Fe2Ni4Al27 (P1) by r2SCAN meta-GGA -> formation energy -0.26 eV per atom